Simulation summary

interstitial In atom in low-density a-SiO2, mean over cells' lowest sites | PBEsol on r2SCAN geometries (remark: not checked against measurements; the glass is a bond-switching model) | donor level (+/0) above E_v: 4.64 eV
gaseous Ru(OAc)3, name: tris(acetato)ruthenium | ωB97M-V//ωB97X-D3(BJ) | energy change of the cation on relaxation from the neutral geometry: -0.32 eV | anion energy change on optimisation from the neutral molecule's geometry: -0.34 eV
surface reaction NH2(ads) + O(ads) → NH(ads) + OH(ads) on Mo(321) | RPBE//rev-vdW-DF2 | activation barrier with respect to the separately adsorbed reactants: 1.27 eV
molybdenum interstitial in methylated silica glass (SiCOH) with two methyls per three silicon atoms, charge 0, mean over cells | PBEsol on r2SCAN geometries (remark: not checked against measurements; the glass is a bond-switching model; a saddle is unconfirmed; an electronic state is unsure) | barrier to diffuse 10 Å from its lowest-energy site: 2.02 eV
dangling bond on an N atom bonded to two Si, near the Si2N2O–Si(001) interface, 3.2 Å into the amorphous Si2N2O from interface 2 | TASK (remark: one site in one model; one charge is only metastable; the same calculation in HSE06 missed its lab check) | trap energy E_T − E_V for the +1/0 transition, referenced to the Si valence band: -1.84 eV | trap energy E_T − E_V for the 0/-1 transition, referenced to the Si valence band: -0.58 eV
monoclinic IGZO (P2/m), Ir on the Ga site (Ir(Ga)), Ga and Zn ordered in rows, charge +3, spin 1/2, about Cs symmetry, nucleus: Ir with 5 O at 1.79 to 2.04 Å, part of the defect and with the most spin | HSE06 (remark: transition-metal guests' couplings missed their lab check; the orbital term is left out, and may be large; the isotropic part lacks core polarization; in a test radical the isotropic part was over 25% off the all-electron value) | axial ¹⁹³Ir hyperfine coupling b (A∥ = a + 2b): -18.6 MHz
amorphous multicomponent oxide with In, Ga and Zn cations in a mole ratio of 3:1:1, O atom (neighbours Ga at 1.94 Å (which has 4 O), In at 2.07 Å (4 O), In at 2.19 Å (6 O), In at 2.30 Å (6 O)), defect-free, quenched sample 2, 1 eV broadening, energy scale calibrated to ZnO's measured peak | LAK with a full core hole on r2SCAN geometries (remark: such values missed their lab check; a learned potential made the glass) | O K-edge absorption onset at a cross section of 0.25 Mb: 532.05 eV | centroid energy of the O K-edge absorption spectrum between 528 and 548 eV: 538.32 eV | position of the 1st of 2 absorption peaks at the O K edge: 534.7 eV | photon energy of O K-edge absorption peak 2 of 2: 537.1 eV
polar o-ZrO2 co-doped with cation-site La (3.12%) and anion-site F (1.56%), stress-free, one quasi-random Zr31LaO63F cell, uniform polarization reversal with the polar and spacer layers swapping roles | r2SCAN (remark: not checked against measurements) | transition-state energy for polarization switching, relative to the initial polar state: 44.2 meV per formula unit | end-point energy difference of the switching path (final minus initial) at fixed dopant arrangement: 14.4 meV per formula unit | switched charge density along c divided by two (P_s): 49.3 μC/cm²
tetragonal Ag2 Lu1 (I4/mmm), r2SCAN structure | HSE06 | average carrier speed at the Fermi level: 9.35 ×10⁵ m/s
gaseous CH2NHMe, name: methylaminomethyl radical | binary-encounter-Bethe (BEB) theory on Hartree-Fock orbitals with an ωB97M-V threshold (remark: not checked against measurements) | Maxwellian electron-impact ionization rate coefficient at T_e = 2 eV: 5.8e-16 m³/s | Maxwellian electron-impact ionization rate coefficient at T_e = 3 eV: 2.7e-15 m³/s | Maxwellian electron-impact ionization rate coefficient at T_e = 5 eV: 1.3e-14 m³/s | Maxwellian electron-impact ionization rate coefficient at T_e = 10 eV: 5.7e-14 m³/s
NH2/NH-terminated β-Si3N4(0001) (6.0 NH2 nm⁻², 6.0 NH nm⁻²), reaction N-H* + Hf(OMe)4 → N-Hf(OMe)3* + MeOH (first ligand exchange), 1.50 nm² cell | transition-state theory on ωB97M-V//r2SCAN+rVV10 (remark: r2SCAN+rVV10 missed its lab check on barriers; the products lie above the transition state) | log10 of the rate constant in s⁻¹ from the adsorbed state at 100 °C: 2.5 | log10 of the rate constant in s⁻¹ from the adsorbed state at 200 °C: 4.7 | log10 of the rate constant in s⁻¹ from the adsorbed state at 300 °C: 6.1 | log10 of the rate constant in s⁻¹ from the adsorbed state at 400 °C: 7.1
BN (F-43m), interstitial B, charge 0, spin 1/2, about C2v symmetry, nucleus: B with 4 N at 1.43 to 1.60 Å, 1.43 Å from the atom with the most spin, mean of 2 alike | PBEsol on HSE06 geometries | isotropic hyperfine parameter a for ¹¹B: -8.82 MHz | b(¹¹B) (A∥ = a + 2b): 2.25 MHz | ¹¹B quadrupolar coupling constant C_Q: 0.68 MHz | Voronoi spin population of the atom: 0.000 electrons
the reaction 11 AlH3(N(CH3)3)(g) + RuF5(g) → RuAl6(s) + 5 AlF(g) + 11 N(CH3)3(g) + 33/2 H2(g) | r2SCAN+rVV10//rev-vdW-DF2 (remark: this method missed its lab check, putting depositions too far uphill) | reaction energy (electronic): -3.79 eV | Δ_rG at 200 °C, p_i = 1 bar for every gas: -16.84 eV | Δ_rG at 300 °C, p_i = 1 bar for every gas: -19.36 eV | Δ_rG at 400 °C, p_i = 1 bar for every gas: -21.91 eV
the gas-phase dissociative ionization e⁻ + ZnCl(OSiH3) → Zn(OSiH3)⁺ + Cl + 2 e⁻ | ωB97M-V//ωB97X-D3(BJ) (remark: not checked against measurements) | E_th (thermochemical, 0 K): 13.21 eV
gas-phase dissociation GeH2(PMe3)⁻ (in loosely held pieces) → GeH(PMe3)⁻ + H | ωB97M-V//ωB97X-D3(BJ) (remark: not checked against measurements; the ion is at best metastable; a dipole-bound anion wouldn't show in this basis) | dissociation energy D_0: 2.51 eV
Sc/Nb co-doped tetragonal ZrO2 (P42/nmc) with 6.25% Sc and 6.25% Nb on the cation sites, stress-free, one quasi-random Zr28Sc2Nb2O64 cell | PBEsol (remark: the same calculation in r2SCAN+rVV10 missed its lab check) | mean static dielectric constant at fixed strain: 56.5 | smallest principal value of ε_r^S (static): 20.0 | middle principal static relative permittivity at fixed strain: 73.6 | ε_max^S (static, largest principal value): 75.9
cubic C1 Ga1 Sc3 (Pm-3m), r2SCAN structure | PBEsol (remark: its Fermi surface is small, so slight doping could change this greatly) | average carrier speed at the Fermi level: 1.85 ×10⁵ m/s
β-gallium oxide, N–C defect pair (N(O)–C(O)), charge +1, on the O site with 3 Ga at 1.84 to 1.94 Å, atom: N with 1 C at 1.30 Å and 2 Ga at 1.93 to 2.08 Å, part of the defect | r2SCAN | ground-state q_Bader(N): -1.45 e
B4 zinc oxide, Pd on the Zn site (Pd(Zn)), net spin 2 μB at charge +2 and 3 μB at charge +1 | HISS (remark: a lower electronic state was found; one vibration describes it poorly; from an extrapolated curve; such barriers missed their lab check, and real ones can be far lower) | Marcus activation energy for electron capture by the defect in charge state +2: 0.33 eV | nonradiative hole capture barrier in the Marcus approximation, charge state +1 before capture: 0.28 eV
gallium-doped 4H-SiC (P6_3mc) containing 3.0×10²¹ cm⁻³ of substitutional Ga_C (6.25% of that sublattice), periodic array of neutral dopants, site beside 4 Si (hexagonal), at the undoped r2SCAN lattice, site symmetry 3m, no spin-orbit coupling | HSE06 on r2SCAN geometries (remark: not checked against measurements; another form is close in energy, and other methods may prefer it) | magnetic moment per dopant atom: 0.78 μB | μ(Ga): 0.23 μB | spin magnetic moment on the atoms coordinating Ga: 0.17 μB
HCl-covered MgO(100) (8.5 HCl/nm², initially bare), 1.41 nm² cell | r2SCAN+rVV10 (remark: a rebuilt layer, which a real surface needn't reach) | number of severed backbonds in the slab cell: 20
hydroxylated monoclinic ZrO2(-111), with 4.5 bridging OH per nm², reaction [C4H10O3P]H* + MoCl5 → [C4H10O3P]MoCl4* + HCl at a full inhibitor layer of butylphosphonic acid (bound by BuPO3H2 + OH* → PC4H10O3* + H2O; 4.5 per nm²), less one molecule per cell,, 1.33 nm² cell, gas at 10 Pa | transition-state theory on r2SCAN+rVV10 (remark: not checked against measurements; an unconfirmed saddle; the reference layer relaxed to a lower form; with estimated vibrations) | Arrhenius activation energy at 400 °C, relative to the adsorbed state: 0.82 eV | log10 A (s⁻¹), reaction from the adsorbed state, 400 °C: 12.1 | log10[k(400 °C)/s⁻¹] for the adsorbed precursor state reacting: 5.9 | log10 γ (γ = reaction probability per collision) at 400 °C: -6.6
amorphous ternary oxide containing indium and zinc in a mole ratio of 1 to 1, O atom (bonded to 3 In and 1 Zn; 3.65 Å from the defect) at an O vacancy (charge +2; the missing O was bonded to 4 In; nearest metals In at 2.1 Å, In at 2.3 Å, In at 2.6 Å, In at 2.7 Å and Zn at 3.0 Å) | r2SCAN (remark: not checked against measurements; a learned potential made the glass; includes a lasting rearrangement of the glass; without the cell's charged background, about 0.2 eV higher per unit of positive charge; with the core hole its sign may differ) | O 1s XPS binding energy shift (initial-state approximation) referenced to the mean of all O sites in the defect-free film: 0.13 eV | O 1s BE shift (initial state only, same atom, defective minus pristine): 0.07 eV
reaction Mo((CH3)3CN)(N(CH3)2)* → Mo(N(CH3)2)* + (CH3)3CN* on Si-terminated hexagonal MoSi2(10-11) | harmonic transition-state theory on RPBE//rev-vdW-DF2 (remark: the saddle has no imaginary mode on a rigid slab) | 200 °C forward rate constant, log10(k/s⁻¹): 13.0 | 300 °C forward rate constant, log10(k/s⁻¹): 13.1 | 400 °C forward rate constant, log10(k/s⁻¹): 13.1 | base-10 logarithm of the per-site reverse rate constant in s⁻¹ at 300 °C and unit coverages: 3.4
a-TiO2 (OH coverage 4.1 nm⁻²) after O-H(surf) + Ru(PhEt)(Et-chd)(g) → O-Ru(PhEt)(Et-chd·H)(surf), reaction Ru(PhEt)(Et-chd·H)* + H2 → Ru(Et-chd·H)(H2)* + PhEt (with the co-reactant's H-H bond parted), 1.46 nm² cell, gas at 10 Pa | transition-state theory on HSE06-D3(BJ)//r2SCAN+rVV10 (remark: not checked against measurements; a lower path may exist; from a constrained structure, not a true saddle; one patch of a glass that a learned potential made; the precursor's own reaction is doubtful; with estimated vibrations) | Arrhenius activation energy at 250 °C, relative to the adsorbed state: 0.41 eV | log10[k(250 °C)/s⁻¹] for the adsorbed precursor state reacting: 7.6 | log10 γ (γ = reaction probability per collision) at 250 °C: -6.2
gas-phase reaction Zn(C2H5)(acac) → Zn(C2H5)(CH3) + CH3C(O)CHCO, acac: acetylacetonate | rev-vdW-DF2//PBE0-D3(BJ) (remark: not checked against measurements) | ΔH_rxn at 298 K: 204.6 kJ/mol
the aqueous cleavage of the Si-O bond of Si(OSiH3)2F-OSiH3 (a cluster model of SiO2) by water (helped by H2SO4), 3 further explicit waters, etchant at 1 mol/L, its parts already together, associative path | ωB97M-V/SMD//B3LYP-D4 (remark: this method missed its lab check) | G_rel of the reactant complex (RC) at 25 °C, with the infinitely separated reactants set to zero: 31.3 kJ/mol | free energy of the Si–O bond-forming transition state TS1 relative to the isolated reactants at 25 °C: 63.2 kJ/mol | G_rel of the 1st intermediate (adduct, T = 25 °C, referenced to separated reactants): 57.9 kJ/mol | ΔG(TS2, 2 H transfers) vs. separated reactants at 25 °C: 75.2 kJ/mol | Gibbs free energy of the second intermediate (adduct) relative to the separated reactants at 25 °C: 65.5 kJ/mol | ΔG(TS3, Si–O cleavage) vs. separated reactants at 25 °C: 67.6 kJ/mol
the C11b MoSi2(110) / about 10 Å of melt-quenched TaN / C11b MoSi2(110) junction, the lowest in energy of 3 small samples, listed from the bottom up, close-packed rows parallel | PBEsol + Landauer transport (remark: the same calculation in r2SCAN missed its lab check on sharp joins of pure metals; a learned potential made the glass; sensitive to the cell, as the crystal has few channels) | AR: 15.5 fΩ m² | average electron reflection coefficient: 65.3 % | areal Landauer conductance: 0.04225 ×10¹⁵ S/m²
Ni⁺ + N2 + 2e⁻ product channel in the electron ionization of gas-phase Ni(N2) | r2SCAN-D4//ωB97X-D3(BJ) (remark: not checked against measurements) | E_th (thermochemical, 0 K): 9.17 eV
the aqueous equilibrium [FeCl(H2O)5]⁺ ⇌ [FeCl(OH)(H2O)4] + H⁺ | r2SCAN-D4/SMD//B3LYP-D4 with 12 explicit outer waters (remark: the same calculation in ωB97M-V/SMD missed its lab check; the method's mean absolute error on like measurements is 2.6 log units) | −log K_a at 25 °C: 5.7
gaseous Ga(dmae)3, dmae: 2-dimethylaminoethoxo | PBE0-D3(BJ) | r_min(Ga–O), centre to ligand: 1.828 Å | maximum centre–ligand Ga–O bond distance: 1.850 Å | r_min(Ga–N), centre to ligand: 2.165 Å | maximum centre–ligand Ga–N bond distance: 4.161 Å | IAO partial charge of the central Ga atom: 1.06 e | net atomic charge of the central gallium atom by Bader partitioning: 1.91 e
amorphous In-Zn oxide (In:Zn = 2:1), O atom (bonded to 2 In and 2 Zn at 2.00 to 2.16 Å), defect-free, quenched sample 2 | LAK on r2SCAN geometries (remark: such values missed their lab check; a learned potential made the glass) | ¹⁷O quadrupolar coupling constant C_Q: -1.87 MHz